the reaction COOH* → CO* + OH* on Mo/Si-terminated tetragonal MoSi2(110) was studied in harmonic transition-state theory on r2SCAN+rVV10//rev-vdW-DF2 (remark: the same calculation in rev-vdW-DF2 missed its lab check on barriers), where its log₁₀ of the forward rate constant k_f (s⁻¹) at 200 °C equals 7.0, its log₁₀ of the forward rate constant k_f (s⁻¹) at 300 °C equals 8.2, its log₁₀ of the forward rate constant k_f (s⁻¹) at 400 °C equals 9.1 and its log10 of the site-normalized backward rate constant in s⁻¹ at unit coverages, 300 °C equals -4.8.
A Ga atom (bonded to 4 O; 3.11 Å from the defect) at an O vacancy (charge +2; the missing O was bonded to 2 In and 2 Zn; nearest metals Zn at 2.2 Å, Zn at 2.7 Å, In at 2.9 Å, Ga at 3.1 Å and Ga at 3.1 Å) in amorphous In-Ga-Zn oxide (In:Ga:Zn = 3:1:1) was studied in LAK on r2SCAN geometries (remark: such values missed their lab check; a learned potential made the glass; the sign means little, as η is near 1), where its C_Q (e²qQ/h) of ⁷¹Ga equals 15.6 MHz.
Within r2SCAN+rVV10//rev-vdW-DF2, SiCl adsorbed on the Cl-precovered (3.5 nm⁻²), Ni/Si-terminated NiSi(111) surface (lateral cell area: 1.16 nm²) (remark: the same calculation in rev-vdW-DF2 missed its lab check on clean surfaces) is found to have a ΔE_f (vs. SiH4(g), HCl(g), H2(g)) of -1.73 eV and a coverage-induced change in adsorption energy from the clean surface (positive if weaker) of 0.33 eV.
the gas-phase dissociative ionization e⁻ + SiMe(SiH3) → SiMe + SiH3⁺ + 2 e⁻ was studied in B2GP-PLYP-D3(BJ)//ωB97X-D3(BJ) (remark: not checked against measurements), where its thermodynamic energy threshold E_thr at 0 K equals 10.55 eV.
Within harmonic transition-state theory on RPBE//rev-vdW-DF2, the reaction SiH3Cl* → SiH3* + Cl* on Si-terminated NiSi2(111) precovered with 3.3 (EtCp) per nm² (lateral cell area: 1.54 nm²) (remark: the layer has a lower arrangement that the search missed; the barrier may be too high, as the path starts above the reactants' lowest state; the surface itself rearranges; the search may have missed a lower arrangement of the layer) is found to have a log₁₀ of the reaction probability per gas-surface collision at 300 °C, without blocking by the layer of -22.0.
The band of the O-H stretch of OH bonded to Si (2 modes per cell) at the reacting site before the step O-H* + Hf(NEtMe)4 → O-Hf(NEtMe)3* + HNEtMe on amorphous SiO2 with 4.1 OH per nm² (1.5 nm² cell) was studied in rev-vdW-DF2 (remark: not checked against measurements; one small patch, and a learned potential made the glass), where its IR band intensity per simulation cell (electric field along the surface normal) equals 60 km/mol.
Within r2SCAN+rVV10 on rev-vdW-DF2 geometries, one Al atom on a free-standing 1H-TaS2 sheet with an isolated Ta vacancy (remark: this method missed its lab check; noisy, as this method makes the sheet falsely magnetic) is found to have an E_sheet + E_free atom − E_sheet+atom at the most stable site of 7.53 eV, a ΔE_TS for atom permeation, referenced to the gas-phase atom of -7.54 eV, an energy at the most stable site relative to an adatom on the pristine sheet of -4.13 eV and a saddle-point energy for permeation through the sheet, relative to an adatom on the pristine sheet of -4.14 eV.
Within transition-state theory on RPBE//r2SCAN+rVV10, the reaction SiH2Cl2(g) → SiHCl2* + H* (dissociative adsorption; SiHCl2 goes to the Si adatom and H to the Si rest atom) at an adatom and the nearest rest atom (bare Si and bare Si) on clean Si(111)-2x2, adatom model (lateral cell area of 1.54 nm²) (remark: r2SCAN+rVV10 missed its lab check on barriers) is found to have a log10 r (r in s⁻¹ per free site), from the gas phase at 1 Torr and 400 °C of -4.5, a log10 r (r in s⁻¹ per free site), from the gas phase at 1 Torr and 600 °C of -3.0, a log10 r (r in s⁻¹ per free site), from the gas phase at 1 Torr and 800 °C of -1.9 and a log10 r (r in s⁻¹ per free site), from the gas phase at 1 Torr and 1000 °C of -1.2.
Within r2SCAN on HSE06 geometries, a missing Al atom in θ-aluminum oxide (charge 0, spin 3/2, on the Al site with 4 O at a mean 1.77 Å, about C2 symmetry, nucleus: O with 3 Al at 1.80 to 1.93 Å, 3.06 Å from the atom with the most spin, mean of 2 alike) (remark: the ground state is unsure) is found to have an oxygen-17 quadrupole coupling constant (QCC) of -6.15 MHz and an integrated spin magnetization in the atom's Voronoi volume of 0.462 electrons.
Within PBE0-D3(BJ)//ωB97X-D3(BJ), the gas-phase dissociation Zr(MeCp)2Me(OMe) → Zr(MeCp)2(OMe) + CH3 (remark: not checked against measurements) is found to have a BDE at 0 K of 2.41 eV.
The reaction Hf* + 2 AlCl3(g) → [2 Al in Hf's place, with 2 Cl adsorbed]* + HfCl4(g) at a top Hf atom (originally bonded to 5 O) on clean surface of amorphous HfO2 (A = 1.19 nm² per surface cell) was studied in RPBE//r2SCAN+rVV10 (remark: not checked against measurements; one patch of a glass that a learned potential made; the new atom lies far from the old one's site), where its ΔE_conv equals -2.52 eV.
Within PBEsol (partly with r2SCAN force constants) + T-matrix and Boltzmann transport, an O atom occupying a P lattice site in gallium phosphide (+1 charge state, 1 × 10²⁰ defects per cm³, excluding phonon scattering by free carriers) (remark: the same calculation in r2SCAN missed its lab check on dopants that give free carriers; the defect's scattering is probably a little low; rough, as an atom is too loosely held to be harmonic) is found to have a loss of lattice thermal conductivity (LTC) at 300 K of 69 % and an increase in thermal resistivity at 300 K of 23 m K/kW.
the gas-phase reaction GeEt4 + H2S → GeEt3(SH) + C2H6 was studied in transition-state theory on CCSD(T)//PBE0-D3(BJ) (remark: not checked against measurements; the barrier from the reactants' complex may be much higher), where its log10 of the rate per molecule in s⁻¹ at a co-reactant partial pressure of 100 Pa and 200 °C equals -19.6, its log10 of the rate per molecule in s⁻¹ at a co-reactant partial pressure of 100 Pa and 300 °C equals -15.6 and its log10 of the rate per molecule in s⁻¹ at a co-reactant partial pressure of 100 Pa and 400 °C equals -12.8.
A Mn atom occupying a Si lattice site in zinc-blende SiGe (ordered alloy, lowest-energy configuration for each charge state) was studied in HSE06 (remark: not checked against measurements), where its (0/-1) level relative to the valence band maximum equals 0.39 eV, its dε(0/-1)/dP, referenced to the VBM equals 3 meV/GPa and its pressure derivative of the (0/-1) level depth below the conduction-band minimum equals -21 meV/GPa.
Within DD-PBE0, interstitial H in a non-crystalline In-Ga-Zn mixed oxide (In:Ga:Zn = 2:1:1 by moles of metal) (remark: a learned potential made the glass; not checked against measurements; some of its traps are shallow in r2SCAN, and may ionise in a larger cell) is found to have a standard deviation among sites of the thermodynamic charge transition level (+1/-1) of 0.29 eV and a σ[ε(+1/-1)] over sites, any downhill hops included for each charge state of 0.29 eV.
Within ωB97M-V/C-PCM//B3LYP-D4, the aqueous cleavage of the Si-O bond of SiF2-O in the ring SiF2O(SiH2O)2 (a cluster model of strained SiO2) by water (helped by H3PO4) (1 M etchant, 3 more waters treated explicitly, associative channel) (remark: this method missed its lab check; in ωB97M-V/SMD it lies below a neighboring minimum, so is no barrier from that side) is found to have a ΔG‡(TS2, H transfer) measured from the separated reactants at 25 °C of 34.4 kJ/mol and a ΔG(TS3, Si–O cleavage + H transfer) vs. separated reactants at 25 °C of 35.9 kJ/mol.
Within RPBE//rev-vdW-DF2, trigonal discandium carbide (P-3m1) (remark: not checked against measurements) is found to have a temperature-dependent free energy of formation evaluated at 200 °C in the harmonic approximation of -0.436 eV atom⁻¹, a temperature-dependent free energy of formation evaluated at 300 °C in the harmonic approximation of -0.435 eV atom⁻¹ and a temperature-dependent free energy of formation evaluated at 400 °C in the harmonic approximation of -0.433 eV atom⁻¹.
Within PBE0-D3(BJ) on a saddle from the learned potential OrbMol-v2, the gas-phase oxidative addition Ru(cymene) + SiH4 → RuH(cymene)(SiH3) (cymene: p-cymene) (remark: not checked against measurements; DFT didn't confirm this saddle) is found to have an E_el(TS) − ΣE_el(isolated reactants) for the singlet path of 40.6 kJ/mol.
Within rev-vdW-DF2, the bond scission of adsorbed CHCHCHCHCHO that gives CHCCHCHCHO* and H* on molybdenum (110) is found to have a C-H bond length in the transition state (breaking bond) of 1.42 Å, an imaginary frequency of the transition state (magnitude, rigid slab) of 705 cm-1, a net charge on the adsorbate at the saddle point (Bader partitioning) of -2.08 e and a ΔE_ZPE‡ for the forward reaction of -0.15 eV.
An O atom (neighbours Ga at 1.87 Å (which has 4 O), Zn at 1.95 Å (4 O), Zn at 1.97 Å (3 O); 2.95 Å from the defect) at an O vacancy (charge +1; the missing O was bonded to 1 Ga and 2 Zn; nearest metals Zn at 1.5 Å, Zn at 1.8 Å, Ga at 2.9 Å, Zn at 3.0 Å and Zn at 3.5 Å) in amorphous Ga-Zn oxide (Ga:Zn = 1:5) was studied in LAK on r2SCAN geometries (remark: a learned potential made the glass; it may ionize in a larger cell; this form is never the stable one in HSE06), where its N_s↑ − N_s↓ in the atom's PAW sphere equals 0.017 electrons and its p-orbital spin population in the atom's PAW sphere equals 0.056 electrons.
Within HSE06 on r2SCAN geometries, an O atom (bonded to 3 In and 1 Ga; 2.52 Å from the defect) at an O vacancy holding one H (charge +1; as H on metal; the missing O was bonded to 2 In, 1 Ga and 1 Zn; nearest metals In at 2.0 Å, Zn at 2.2 Å, In at 2.8 Å, Ga at 3.3 Å and Ga at 3.5 Å) in amorphous InGaZnO4 (cooled at 270 K/ps) (remark: such values missed their lab check; a learned potential made the glass; includes a lasting rearrangement of the glass) is found to have a nuclear quadrupole coupling constant C_Q of ¹⁷O of -2.35 MHz.
Within ωB97M-V//ωB97X-D3(BJ), the gas-phase ion-pair formation e⁻ + MgF(OH) → MgF⁺ + OH⁻ + e⁻ (remark: not checked against measurements) is found to have a thermodynamic energy threshold E_thr at 0 K of 10.71 eV.
Within PBEsol on rescaled r2SCAN geometries, a free-standing 0.41 nm thick (111) film of cubic nickel monoaluminide (Pm-3m) (conduction along [10-1] at 300 K, 5 layers of atoms, each face ending in aluminum) (remark: not checked against measurements) is found to have a ballistic Landauer conductance per width of 4.76 G₀/nm, a conductance per unit cross-section in the ballistic limit of 0.892 ×10¹⁵ S/m², a ratio of ballistic conductance per cross-sectional area to that of the bulk of 0.865 and a conductivity relative to bulk at the same constant relaxation time of 0.888.
the 8-formula-unit anatase TiO2 supercell with 7 Ge substituted for Ti (single stress-free SQS cell, P-42m) was studied in DD-PBE0 on r2SCAN+rVV10 geometries (remark: not checked against measurements), where its calculated VBM–CBM gap equals 5.4 eV.